Relaxed structures from a DFT study of these cases:
- N on O's site with added F near the interface of amorphous Al2O3 on amorphous InGaZnO4
- N on O's site near the interface of amorphous Al2O3 on amorphous InGaZnO4

They can include metastable forms and reference structures, such as a clean host or a free molecule. Learned potentials proposed many of the starting structures, and made any amorphous part.

A periodic cell (Al52Ga20In20NO157Zn20, charge +5), relaxed in HSE06:
270
Lattice="11 0 0 0 11 0 0 0 25.6374" pbc="T T T"
Ga 8.309 3.673 0.195
O 7.531 9.416 0.314
O 0.263 9.858 0.255
In 2.561 3.846 0.44
Zn 3.527 0.487 0.636
Zn 6.853 0.194 0.663
O 5.687 7.149 0.727
O 8.963 5.277 0.943
Ga 5.752 5.239 0.981
In 10.934 6.088 0.983
In 9.402 9.052 1.028
In 3.556 7.471 1.092
O 5.834 3.171 1.167
O 1.401 7.644 1.152
O 9.021 2.61 1.541
Zn 10.928 2.808 1.53
O 3.868 5.234 1.469
O 3.358 9.803 1.647
O 0.389 0.899 1.716
O 3.113 2.168 1.66
Zn 1.47 9.581 1.814
O 0.734 4.443 2.154
O 9.751 7.473 2.436
O 5.882 0.288 2.466
Ga 5.803 2.122 2.603
Zn 8.469 5.828 2.717
O 8.834 10.408 2.679
O 6.397 5.434 2.818
Ga 10.414 0.22 3.103
O 4.193 7.603 3.112
Zn 4.376 4.742 3.304
Ga 2.828 1.968 3.424
Zn 8.882 2.798 3.413
O 0.483 9.648 3.54
In 4.311 9.866 3.484
O 7.146 2.175 3.905
In 6.117 7.25 3.926
Ga 10.752 7.908 3.927
O 4.604 2.797 3.952
Ga 0.5 4.749 3.963
O 1.03 6.55 3.979
O 9.532 4.564 4.053
O 2.977 0.366 4.257
O 1.608 3.039 4.285
In 7.437 10.914 4.267
O 10.059 1.479 4.362
Zn 2.844 7.029 4.482
O 6.037 9.298 4.517
O 8.074 6.94 4.687
O 3.57 5.246 5.017
Zn 1.714 10.053 5.027
O 3.142 8.772 5.265
Ga 5.93 2.505 5.413
Zn 10.989 2.478 5.69
In 8.393 5.136 5.707
O 10.527 8.029 5.733
O 6.332 0.827 5.915
O 0.51 4.623 5.945
O 5.58 6.841 5.905
O 8.652 10.23 5.908
In 2.478 3.809 6.045
O 6.776 3.985 6.141
Zn 5.13 5.079 6.356
In 8.54 8.203 6.451
In 4.799 8.573 6.581
Zn 0.147 6.392 6.662
O 4.31 3.111 6.819
O 0.947 10.498 6.779
O 1.496 2.279 7.09
Zn 2.59 0.64 7.215
O 9.707 2.273 7.24
In 9.915 0.095 7.321
O 9.186 6.18 7.309
O 4.274 10.484 7.302
O 1.593 7.275 7.609
O 6.84 8.777 7.624
In 6.519 10.88 7.72
Ga 0.934 8.954 7.841
O 5.091 5.356 8.439
O 10.172 8.992 8.441
Ga 4.425 2.513 8.563
O 8.358 0.285 8.697
O 6.124 1.85 8.695
In 8.083 2.496 8.659
In 0.236 2.847 8.764
N 6.199 5.778 8.823
O 4.388 8.183 8.796
O 7.09 4.937 8.941
O 3.294 1.073 9.087
Zn 2.708 7.243 9.128
Ga 3.932 10.065 9.126
Zn 9.168 5.645 9.234
O 2.093 9.546 9.235
O 10.963 0.84 9.387
O 9.464 3.741 9.587
In 6.306 8.179 9.679
O 5.682 10.313 9.795
O 1.548 3.885 9.937
Zn 1.636 0.171 10.141
O 4.255 3.428 10.145
Ga 9.839 8.132 10.068
O 10.708 6.536 10.212
O 8.13 7.347 10.173
Zn 6.098 1.113 10.629
In 9.403 0.293 10.679
O 7.936 1.772 10.777
O 2.847 6.44 10.813
Ga 2.666 2.872 11.043
Ga 4.178 5.077 10.995
O 5.447 6.324 11.305
O 9.851 9.427 11.37
In 0.974 5.423 11.485
O 1.973 1.323 11.598
In 9.057 3.121 11.849
O 3.339 9.443 11.81
Zn 7.545 6.524 11.949
Ga 4.205 7.679 11.975
O 5.858 8.624 12.153
O 5.171 1.255 12.27
O 10.892 3.78 12.254
O 3.091 4.221 12.28
O 7.996 4.768 12.417
O 10.055 1.099 12.597
Zn 4.915 10.385 12.603
Ga 0.867 1.235 13.065
O 8.261 7.862 13.247
Ga 9.805 8.924 13.188
Ga 2.257 9.131 13.33
O 0.544 8.259 13.356
O 3.284 7.404 13.494
O 0.773 5.628 13.587
Ga 5.954 2.067 13.696
O 7.808 2.318 13.759
O 5.794 3.89 13.865
Ga 6.675 8.559 13.897
O 1.469 10.755 13.915
Zn 3.917 4.347 14.003
Al 0.069 4.085 14.08
Al 7.664 4.219 14.074
O 1.043 2.595 14.22
O 6.261 10.328 14.165
Al 0.649 7.002 14.619
O 9.503 10 14.625
In 9.194 1.077 14.815
O 9.407 4.014 14.789
O 7.372 5.684 15.055
O 3.131 9.308 15.056
Al 3.631 7.584 15.338
O 5.698 7.698 15.288
O 5.326 1.555 15.397
O 4.079 5.776 15.402
O 10.175 7.29 15.524
O 3.11 3.504 15.698
O 1.944 6.866 15.747
Al 1.962 10.48 15.678
Al 6.143 0.023 15.78
Al 5.774 5.829 15.899
Al 1.326 2.551 16.025
O 0.683 4.322 15.981
Al 8.626 6.544 16.024
Al 2.382 5.151 16.13
Al 9.835 9.019 16.127
O 7.8 0.378 16.267
O 2.24 1.082 16.261
O 10.474 1.971 16.265
O 8.173 8.292 16.352
O 0.483 9.694 16.36
Al 4.594 2.83 16.455
Al 9.744 3.63 16.634
O 5.728 4.179 16.746
O 5.509 9.807 16.855
Al 6.518 8.29 16.992
O 8.046 2.881 17.207
O 8.904 5.21 17.174
O 3.912 7.717 17.302
O 6.62 6.455 17.413
Al 7.257 4.406 17.619
O 2.709 10.226 17.637
Al 7.883 1.241 17.812
O 4.243 2.019 17.939
O 2.484 5.249 17.869
Al 4.154 9.351 17.876
O 1.486 2.627 18.004
Al 2.6 1.106 18.129
Al 0.972 9.621 18.075
Al 2.712 6.919 18.366
O 10.294 3.544 18.453
O 10.153 9.131 18.485
O 6.456 0.619 18.646
O 1.356 7.998 18.588
O 9.334 0.871 18.736
Al 10.882 1.849 18.733
Al 1.135 4.34 18.674
O 0.865 0.249 18.82
O 6.75 8.553 18.752
O 0.103 5.776 18.894
Al 9.437 5.087 19.217
Al 7.201 6.835 19.186
O 7.454 4.784 19.33
O 8.937 6.872 19.341
Al 10.68 7.472 19.285
Al 5.082 1.569 19.476
O 4.534 9.384 19.642
Al 9.466 10.335 19.623
Al 6.365 10.023 19.807
O 3.322 0.918 19.867
O 3.463 6.76 19.951
O 1.906 4.248 20.337
O 5.955 6.432 20.391
O 0.463 1.938 20.461
O 5.95 2.853 20.453
O 7.987 10.24 20.498
Al 0.977 0.203 20.716
Al 4.838 7.802 20.749
Al 6.146 4.661 20.793
O 5.555 0.401 20.884
O 9.767 4.707 20.927
O 2.079 9.774 20.853
Al 3.751 10.514 20.938
O 0.094 7.496 21.009
O 10.447 10.364 21.045
Al 2.954 5.498 21.07
Al 1.335 3.012 21.477
O 6.184 8.846 21.467
O 4.377 4.613 21.683
Al 6.577 1.702 21.784
Al 0.046 5.787 21.8
Al 1.667 8.171 21.762
O 3.609 8.213 22.029
O 1.807 6.286 22.147
Al 7.609 9.638 22.115
O 8.245 2.332 22.208
O 7.192 4.848 22.297
Al 8.875 4.166 22.367
O 0.982 0.471 22.527
O 2.696 2.446 22.52
O 0.443 3.978 22.605
Al 10.609 10.213 22.836
O 3.871 10.924 22.753
Al 4.143 3.369 22.916
O 7.038 0.123 23.03
O 9.06 9.055 22.962
O 5.588 2.367 23.13
O 9.782 5.911 23.088
Al 2.46 0.827 23.294
O 0.786 8.862 23.271
Al 6.595 5.752 23.691
O 5.055 6.469 23.736
Al 9.276 7.442 23.728
Al 4.146 7.919 23.651
Al 5.366 10.827 23.708
Al 8.625 1.599 23.796
O 9.975 0.471 24.172
O 9.325 3.474 24.161
O 7.594 7.143 24.224
Al 0.105 3.862 24.279
O 5.363 9.132 24.273
O 4.072 3.472 24.696
O 2.839 8.032 24.809
O 2.132 0.469 24.952
Al 5.71 2.599 25.003
Al 1.051 8.382 24.989
O 7.48 1.918 25.143
O 6.682 4.564 25.065
O 5.189 0.772 25.237
O 1.056 5.047 25.176
O 10.288 7.643 25.188
Al 6.527 8.172 25.202
O 0.608 2.513 25.308
Al 0.418 0.678 25.456

A periodic cell (Al52Ga20In20NO157Zn20, charge +5), relaxed in HSE06:
270
Lattice="11 0 0 0 11 0 0 0 25.6374" pbc="T T T"
Ga 8.303 3.666 0.196
O 7.525 9.406 0.313
O 0.25 9.854 0.26
In 2.552 3.845 0.426
Zn 6.843 0.184 0.65
Zn 3.511 0.495 0.605
O 5.683 7.143 0.724
O 8.962 5.273 0.934
Ga 5.75 5.234 0.982
In 10.933 6.083 0.989
In 9.391 9.031 1.041
In 3.547 7.462 1.075
O 5.837 3.155 1.18
O 1.394 7.638 1.151
Zn 10.907 2.809 1.538
O 3.867 5.227 1.469
O 3.092 2.173 1.636
O 8.993 2.618 1.569
O 3.34 9.789 1.579
O 0.361 0.896 1.712
Zn 1.458 9.571 1.82
O 0.718 4.442 2.172
O 5.865 0.271 2.449
O 9.75 7.456 2.463
Ga 5.811 2.101 2.617
Zn 8.474 5.804 2.716
O 8.811 10.38 2.7
O 6.407 5.427 2.812
Ga 10.396 0.197 3.095
O 4.199 7.623 3.094
Zn 4.359 4.717 3.3
Ga 2.814 1.971 3.398
Zn 8.865 2.784 3.445
In 4.306 9.88 3.397
O 0.481 9.644 3.555
O 4.597 2.778 3.946
In 6.107 7.234 3.914
O 7.137 2.105 3.955
Ga 0.502 4.746 3.987
O 1.048 6.546 4
Ga 10.766 7.9 3.95
O 9.528 4.559 4.066
O 2.966 0.352 4.174
O 1.591 3.017 4.289
In 7.444 10.909 4.323
O 10.037 1.447 4.361
Zn 2.869 7.04 4.502
O 6.006 9.316 4.525
O 8.034 6.943 4.732
O 3.556 5.229 5.002
Zn 1.714 10.115 5.05
O 3.141 8.826 5.222
Ga 5.888 2.483 5.448
Zn 0.03 2.373 5.686
In 8.4 5.128 5.722
O 10.527 7.99 5.758
O 5.484 6.912 5.884
O 8.649 10.189 5.933
O 6.206 0.773 5.972
In 2.479 3.771 6.048
O 0.527 4.614 5.975
O 6.745 4.006 6.079
Zn 5.125 5.126 6.353
In 4.869 8.764 6.404
In 8.532 8.176 6.493
Zn 0.194 6.39 6.687
O 4.338 3.158 6.807
O 0.958 10.44 6.824
O 1.512 2.212 7.085
O 9.722 2.202 7.225
O 9.179 6.176 7.324
In 9.919 0.012 7.378
Zn 2.539 0.533 7.522
O 1.715 7.239 7.642
O 4.2 10.3 7.648
O 6.761 8.787 7.68
In 6.402 10.911 7.848
Ga 1.008 8.898 7.913
O 4.834 5.696 8.368
O 10.22 8.932 8.464
In 8.136 2.432 8.644
Ga 4.462 2.614 8.553
O 8.325 0.221 8.719
O 6.153 1.924 8.673
In 0.237 2.839 8.735
O 6.814 5.112 8.789
N 5.975 5.987 8.858
Zn 2.948 6.916 9.035
O 3.284 1.304 9.227
Zn 9.13 5.653 9.243
O 2.042 9.654 9.277
O 10.883 0.848 9.4
O 9.436 3.763 9.533
Ga 3.89 9.946 9.608
O 4.368 8.128 9.722
In 6.441 8.335 9.806
O 1.599 3.827 9.87
O 5.721 10.44 9.905
Ga 9.903 8.079 10.105
Zn 1.483 0.149 10.249
O 4.41 3.492 10.155
O 10.742 6.476 10.2
O 8.176 7.303 10.184
In 9.342 0.264 10.713
Zn 6.061 1.284 10.659
O 7.939 1.794 10.77
O 2.867 6.269 10.818
Ga 2.777 2.753 10.877
Ga 4.245 5.004 11.202
In 1.027 5.33 11.446
O 9.85 9.409 11.371
O 1.929 1.337 11.597
O 5.494 6.222 11.569
Ga 4.234 7.719 11.743
O 3.37 9.667 11.702
In 9.077 3.102 11.862
Zn 7.492 6.472 11.986
O 5.9 8.671 12.086
O 5.156 1.322 12.306
O 10.913 3.744 12.254
O 3.09 4.032 12.292
O 8.036 4.739 12.43
O 10.042 1.089 12.606
Zn 4.974 10.434 12.606
Ga 0.862 1.282 13.066
O 8.262 7.851 13.236
Ga 9.81 8.912 13.198
O 3.344 7.57 13.339
O 0.572 8.298 13.308
Ga 2.299 9.207 13.263
O 0.788 5.631 13.548
Ga 5.971 2.081 13.736
O 7.823 2.312 13.782
O 5.81 3.897 13.89
Ga 6.668 8.554 13.852
O 1.472 10.785 13.898
Zn 3.9 4.255 14.006
Al 0.079 4.106 14.084
Al 7.681 4.213 14.083
O 6.279 10.331 14.155
O 1.025 2.605 14.251
Al 0.67 7.028 14.55
O 9.503 9.993 14.63
In 9.214 1.07 14.829
O 9.419 4.031 14.797
O 7.381 5.688 15.045
O 3.158 9.349 15.024
Al 3.656 7.615 15.241
O 4.077 5.793 15.305
O 5.702 7.705 15.253
O 5.33 1.552 15.42
O 10.196 7.301 15.473
O 3.114 3.515 15.715
O 1.976 6.9 15.661
Al 1.97 10.494 15.655
Al 6.156 0.019 15.777
Al 5.764 5.832 15.856
Al 1.329 2.572 16.042
O 0.696 4.352 15.974
Al 8.655 6.543 15.984
Al 2.39 5.187 16.094
Al 9.85 9.015 16.132
O 7.808 0.384 16.272
O 2.235 1.092 16.262
O 10.472 1.984 16.292
O 0.499 9.7 16.343
O 8.192 8.272 16.354
Al 4.595 2.835 16.468
Al 9.732 3.642 16.638
O 5.711 4.197 16.733
O 5.526 9.799 16.843
Al 6.529 8.278 16.979
O 8.029 2.904 17.203
O 8.905 5.231 17.166
O 3.917 7.72 17.27
O 6.597 6.45 17.401
Al 7.243 4.444 17.601
O 2.722 10.234 17.632
Al 7.876 1.261 17.81
O 2.48 5.279 17.837
O 4.236 2.03 17.949
Al 4.162 9.349 17.853
O 1.488 2.644 18
Al 2.598 1.109 18.127
Al 0.986 9.63 18.057
Al 2.726 6.937 18.35
O 10.291 3.559 18.446
O 10.154 9.139 18.457
O 6.45 0.627 18.639
O 1.36 8.005 18.572
O 9.327 0.884 18.732
Al 10.877 1.86 18.714
Al 1.138 4.361 18.652
O 6.751 8.553 18.741
O 0.865 0.257 18.803
O 0.1 5.788 18.884
Al 9.434 5.099 19.209
Al 7.199 6.838 19.177
O 7.45 4.798 19.32
O 8.936 6.883 19.34
Al 10.681 7.481 19.273
Al 5.077 1.573 19.477
O 4.535 9.388 19.628
Al 9.463 10.341 19.603
Al 6.363 10.027 19.793
O 3.314 0.922 19.869
O 3.466 6.766 19.938
O 1.903 4.258 20.321
O 0.46 1.943 20.446
O 5.949 2.859 20.449
O 5.956 6.439 20.39
O 7.986 10.241 20.484
Al 0.974 0.208 20.7
Al 4.838 7.808 20.738
Al 6.146 4.667 20.787
O 2.075 9.774 20.843
O 5.553 0.405 20.879
O 9.763 4.714 20.92
Al 3.747 10.513 20.928
O 0.095 7.503 20.998
O 10.445 10.361 21.026
Al 2.953 5.505 21.058
Al 1.33 3.02 21.462
O 6.179 8.853 21.46
O 4.374 4.618 21.677
Al 6.575 1.707 21.777
Al 0.042 5.793 21.791
Al 1.663 8.175 21.754
O 3.608 8.214 22.02
O 1.804 6.289 22.137
Al 7.608 9.641 22.102
O 8.243 2.333 22.201
O 7.19 4.848 22.294
Al 8.874 4.167 22.36
O 0.973 0.472 22.51
O 2.69 2.453 22.511
O 0.436 3.976 22.599
O 3.863 10.926 22.745
Al 10.605 10.213 22.82
Al 4.141 3.371 22.909
O 7.037 0.123 23.024
O 9.056 9.054 22.952
O 5.587 2.37 23.125
O 9.784 5.914 23.084
Al 2.449 0.83 23.277
O 0.778 8.864 23.266
Al 4.138 7.915 23.643
Al 6.59 5.746 23.69
O 5.053 6.468 23.739
Al 9.271 7.443 23.725
Al 5.362 10.824 23.695
Al 8.617 1.593 23.787
O 9.969 0.469 24.161
O 9.315 3.476 24.158
O 7.59 7.137 24.221
Al 0.094 3.862 24.274
O 5.355 9.13 24.267
O 4.07 3.471 24.692
O 2.825 8.015 24.794
O 2.11 0.476 24.935
Al 5.708 2.598 25.002
Al 1.04 8.381 24.985
O 7.479 1.912 25.142
O 6.672 4.553 25.067
O 5.184 0.771 25.225
O 1.049 5.044 25.175
O 10.279 7.638 25.191
Al 6.519 8.165 25.194
O 0.582 2.515 25.315
Al 0.4 0.676 25.452

A periodic cell (Al52Ga20In20NO157Zn20, charge +4, net moment 1 μB), relaxed in HSE06:
270
Lattice="11 0 0 0 11 0 0 0 25.6374" pbc="T T T"
Ga 8.298 3.686 0.211
O 0.26 9.866 0.249
O 7.526 9.421 0.317
In 2.553 3.855 0.454
Zn 3.528 0.497 0.64
Zn 6.85 0.203 0.684
O 5.677 7.142 0.723
Ga 5.738 5.23 0.998
O 8.946 5.291 0.958
In 10.921 6.096 0.996
In 9.399 9.069 1.039
In 3.543 7.461 1.099
O 1.391 7.653 1.149
O 5.829 3.169 1.173
Zn 10.907 2.808 1.542
O 3.858 5.229 1.495
O 3.091 2.171 1.647
O 8.998 2.624 1.561
O 3.352 9.798 1.624
O 0.367 0.902 1.714
Zn 1.464 9.596 1.813
O 0.704 4.445 2.156
O 9.752 7.485 2.432
O 5.862 0.306 2.458
Ga 5.802 2.138 2.627
Zn 8.473 5.832 2.75
O 8.814 10.436 2.672
O 6.384 5.425 2.821
Ga 10.396 0.236 3.116
O 4.186 7.593 3.106
Ga 2.823 1.988 3.417
Zn 8.855 2.816 3.439
Zn 4.388 4.763 3.36
O 0.467 9.66 3.526
In 4.293 9.872 3.464
O 7.125 2.18 3.938
O 1.042 6.543 3.946
In 6.114 7.256 3.911
Ga 10.772 7.904 3.915
O 4.583 2.8 3.951
Ga 0.494 4.746 3.973
O 9.51 4.574 4.085
O 2.957 0.374 4.22
O 1.609 3.056 4.277
In 7.431 10.937 4.296
O 10.065 1.512 4.363
Zn 2.845 7.017 4.506
O 6.025 9.314 4.49
O 8.064 6.941 4.667
Zn 1.69 10.084 5.018
O 3.566 5.244 5.074
O 3.117 8.8 5.203
Ga 5.861 2.5 5.475
Zn 10.94 2.53 5.724
In 8.322 5.146 5.733
O 10.541 8.012 5.712
O 6.354 0.826 5.949
O 0.51 4.616 5.94
O 5.529 6.859 5.858
O 8.703 10.243 5.875
In 2.482 3.784 6.054
O 6.696 4.012 6.141
In 8.58 8.219 6.437
Zn 5.095 5.156 6.53
In 4.793 8.622 6.496
Zn 0.115 6.367 6.679
O 4.284 2.974 6.803
O 0.93 10.512 6.767
O 1.469 2.279 7.099
Zn 2.581 0.642 7.211
In 9.901 0.14 7.331
O 9.673 2.313 7.268
O 9.177 6.18 7.306
O 4.27 10.493 7.269
O 6.854 8.769 7.541
O 1.567 7.283 7.554
Ga 0.909 8.959 7.812
In 6.526 10.861 7.765
O 10.146 8.979 8.407
Ga 4.413 2.45 8.575
O 5.032 5.195 8.558
O 4.357 8.145 8.646
O 8.361 0.31 8.708
O 6.108 1.794 8.711
In 8.019 2.594 8.695
N 6.295 5.681 8.656
In 0.24 2.83 8.799
O 3.277 1 9.078
O 7.161 4.784 9.054
Zn 2.665 7.271 9.081
Ga 3.943 10.021 9.092
O 2.088 9.506 9.216
Zn 9.101 5.611 9.254
O 10.979 0.814 9.388
In 6.274 7.885 9.433
O 9.512 3.712 9.648
O 5.68 10.215 9.782
O 1.582 3.881 9.933
Ga 9.833 8.118 10.04
Zn 1.668 0.155 10.139
O 4.266 3.299 10.184
O 10.706 6.524 10.201
O 8.13 7.334 10.153
Zn 6.09 1.036 10.629
In 9.387 0.305 10.667
Ga 4.23 5.092 10.689
O 2.859 6.448 10.739
O 7.911 1.776 10.798
Ga 2.678 2.894 11.1
O 5.448 6.388 11.152
O 9.851 9.425 11.341
In 1.013 5.424 11.463
O 1.968 1.332 11.601
In 9.047 3.159 11.825
O 3.35 9.421 11.795
Zn 7.508 6.562 11.93
Ga 4.206 7.643 11.97
O 3.146 4.321 12.198
O 5.198 1.196 12.296
O 10.892 3.794 12.252
O 5.822 8.551 12.33
O 7.986 4.802 12.431
O 10.05 1.097 12.598
Zn 4.964 10.325 12.623
Ga 0.859 1.228 13.058
Ga 9.809 8.918 13.149
O 8.286 7.845 13.269
O 0.552 8.262 13.342
Ga 2.271 9.13 13.309
O 3.262 7.386 13.491
O 0.812 5.619 13.582
Ga 5.968 2.053 13.699
O 7.82 2.334 13.775
O 5.799 3.875 13.892
Zn 3.94 4.417 13.925
O 1.475 10.75 13.912
Ga 6.711 8.548 13.968
Al 0.071 4.091 14.065
Al 7.661 4.228 14.076
O 1.036 2.593 14.212
O 6.335 10.333 14.213
Al 0.676 7.002 14.597
O 9.515 9.998 14.594
In 9.2 1.075 14.799
O 9.416 4.053 14.796
O 7.367 5.68 15.081
O 3.137 9.306 15.053
Al 3.632 7.582 15.332
O 5.707 7.695 15.345
O 5.351 1.554 15.414
O 4.088 5.778 15.395
O 10.197 7.286 15.504
O 3.117 3.507 15.673
Al 1.961 10.476 15.669
Al 6.177 0.031 15.809
O 1.949 6.865 15.753
Al 5.772 5.837 15.927
Al 1.334 2.555 16.012
O 0.689 4.322 15.987
Al 8.657 6.532 16.002
Al 2.393 5.145 16.116
Al 9.843 9.014 16.073
O 7.839 0.38 16.292
O 2.236 1.079 16.257
O 10.476 1.978 16.262
O 8.191 8.28 16.349
Al 4.601 2.841 16.437
O 0.476 9.697 16.365
Al 9.758 3.643 16.63
O 5.726 4.189 16.771
O 5.528 9.813 16.881
Al 6.534 8.286 17.009
O 8.056 2.901 17.215
O 8.922 5.226 17.187
O 3.912 7.718 17.307
O 6.623 6.45 17.448
Al 7.264 4.427 17.625
O 2.71 10.227 17.637
Al 7.905 1.262 17.821
O 4.247 2.025 17.927
O 2.493 5.249 17.862
Al 4.154 9.353 17.872
O 1.496 2.629 18.004
Al 2.607 1.11 18.12
Al 0.967 9.626 18.081
Al 2.712 6.919 18.361
O 10.31 3.554 18.456
O 10.169 9.139 18.533
O 6.472 0.637 18.649
O 1.363 8.003 18.593
Al 10.896 1.857 18.735
Al 1.143 4.345 18.668
O 0.872 0.255 18.826
O 9.345 0.889 18.758
O 6.774 8.559 18.766
O 0.117 5.785 18.911
Al 9.449 5.092 19.222
Al 7.214 6.838 19.201
O 7.467 4.786 19.344
Al 10.687 7.482 19.299
O 8.948 6.873 19.365
Al 5.088 1.579 19.466
O 4.541 9.388 19.642
Al 9.471 10.35 19.64
Al 6.372 10.033 19.806
O 3.331 0.925 19.86
O 3.468 6.764 19.948
O 1.913 4.252 20.337
O 5.961 6.438 20.401
O 0.472 1.946 20.466
O 5.952 2.858 20.457
O 7.988 10.256 20.509
Al 0.98 0.211 20.723
Al 4.841 7.808 20.75
Al 6.152 4.665 20.797
O 5.555 0.408 20.88
O 9.776 4.707 20.935
O 2.086 9.784 20.86
Al 3.759 10.526 20.934
O 0.101 7.504 21.023
Al 2.959 5.504 21.068
O 10.448 10.381 21.063
Al 1.34 3.022 21.482
O 6.185 8.852 21.471
O 4.38 4.618 21.683
Al 6.575 1.705 21.79
Al 0.05 5.793 21.807
Al 1.673 8.179 21.77
O 3.612 8.214 22.032
Al 7.607 9.647 22.121
O 8.244 2.338 22.215
O 1.814 6.289 22.15
O 7.194 4.855 22.304
Al 8.875 4.174 22.372
O 0.987 0.48 22.535
O 2.701 2.454 22.522
O 0.45 3.985 22.615
Al 10.612 10.224 22.848
O 3.874 10.93 22.754
Al 4.145 3.381 22.924
O 7.027 0.126 23.032
O 9.058 9.063 22.969
O 5.59 2.381 23.134
O 9.782 5.919 23.091
Al 2.466 0.835 23.298
O 0.789 8.871 23.277
Al 6.591 5.753 23.7
O 5.049 6.461 23.728
Al 9.271 7.448 23.734
Al 4.143 7.912 23.655
Al 5.364 10.822 23.716
Al 8.63 1.619 23.807
O 9.974 0.483 24.175
O 9.322 3.487 24.169
O 7.588 7.147 24.227
Al 0.103 3.872 24.288
O 5.358 9.127 24.277
O 4.067 3.481 24.703
O 2.834 8.019 24.808
O 2.132 0.48 24.955
Al 5.707 2.602 25.01
Al 1.046 8.383 24.995
O 7.479 1.924 25.148
O 6.675 4.565 25.072
O 5.188 0.776 25.235
O 1.051 5.059 25.184
O 10.282 7.65 25.191
Al 6.524 8.173 25.213
O 0.596 2.522 25.316
Al 0.418 0.688 25.463
